Simulation summary

MACE-MPA-0 (machine-learned potential) gives AgLiGeO$_{3}$ (space group Pmm2) a ΔE$_{f}$ of -1.44 eV per atom.
LDA gives SnPbSc$_{2}$O$_{6}$ (space group R3) (remark: doubtful: it includes the strain energy of another functional's geometry) a ΔE$_{f}$ of -2.80 eV per atom.
SCAN gives Ir$_{2}$Pb$_{2}$O$_{5}$ (space group P4/mmm) (remark: doubtful: it includes the strain energy of another functional's geometry) a ΔE$_{f}$ of -0.62 eV per atom.
PBE predicts that Ni$_{21}$Dy$_{2}$B$_{6}$ (space group Fm$\bar{3}$m) has a ΔE$_{f}$ of -0.34 eV per atom.
LDA gives PbCoH$_{3}$ (space group Cmcm) (remark: doubtful: it includes the strain energy of another functional's geometry) a ΔE$_{f}$ of 0.10 eV per atom.
r²SCAN predicts that zinc-blende GaSb (space group F-43m) has a ΔE$_{f}$ of -0.23 eV per atom. Experiment gives GaSb (F-43m) a formation enthalpy of -41.8 kJ/mol (298 K).
PBE gives ScMgRbN$_{2}$ (space group P$\bar{4}$m2) a ΔE$_{f}$ of -0.80 eV per atom.
PBEsol gives BaPSe$_{3}$ (space group P2$_{1}$/c) a ΔE$_{f}$ of -1.03 eV per atom.
PBE gives ordered Zn$_{0.25}$Cd$_{0.75}$S (space group Amm2) (Imm2-type ordering) a ΔE$_{f}$ of -0.66 eV per atom.
PBE predicts that a sheet of Ca2SnSe6O has a ΔE$_{f}$ of -0.70 eV per atom.
PBEsol predicts that Ag2AuCl3 (space group P-3m1) has a ΔE$_{f}$ of -0.20 eV per atom.
PBEsol gives ordered Sc$_{0.5}$Al$_{0.5}$N (space group P4/mmm) a ΔE$_{f}$ of -1.54 eV per atom.
AM05 predicts that In$_{2}$CuNi$_{3}$ (space group P$\bar{6}$m2) has a ΔE$_{f}$ of -0.03 eV per atom.
PBE+D3(BJ) predicts that VWS4 (space group P-6m2) has a ΔE$_{f}$ of -0.97 eV per atom.
MACE-MPA-0 (machine-learned potential) predicts that L12 Pt$_{3}$Zn has a ΔE$_{f}$ of -0.33 eV per atom.
PBEsol gives Ti3CoSi4 (space group Pm) a ΔE$_{f}$ of -0.65 eV per atom.